Ba5Cd2O2Sb4 in C2/m by Meep, on r2SCAN+rVV10 with the gap of HSE06 => wire-grid polarizer extinction ratio at 248 nm 26.1 dB, wire-grid transmission for the passed polarisation at 248 nm 46 %
NiO6Sr2Ta in I4/m by r2SCAN meta-GGA (remark: the magnetic order is undecided) => magnetic moment per atom 0.10 Bohr magnetons per atom
Na4Ni5O10 in P-1 by r2SCAN+U => mean free path at which the normalized cumulative κ_ph reaches 0.5 at room temperature in r²SCAN+U BTE calculations 24.4 nm, four-phonon contribution to the total scattering rate of heat-carrying phonons at room temperature (BTE, r2SCAN+U) 4.1 %
Au6Bi2Ca in P3m1 by r2SCAN+rVV10, for the best-conducting or the mean polarisation (remark: above a zero of ε1 at 0.27 eV that is too damped to count) => E_pl of the lowest plasmon mode (best-conducting or average polarization) 11.27 eV
Li4YAs2 in R-3m, (10-11) surface by r2SCAN meta-GGA => vacuum work function 1.66 eV
AlSSi in R-3m by r2SCAN+rVV10 => elastic shear modulus 27 GPa, Young's modulus (Y) 66 GPa
KLiCdTe2 in I-4m2 by r2SCAN+rVV10 => volume per atom 30.6 A^3/atom
Cu2GaLa2 in Immm by DFT (PBEsol) => resistivity of a square wire of width 8 nm at room temperature 90.5 μΩ·cm